| Crystal | Space group | Method | Specific heat capacity at constant volume cV (T = 298 K) [kJ/(kg K)] |
|---|---|---|---|
| Ag6BaO4 | Pnna | r²SCAN | 0.289 |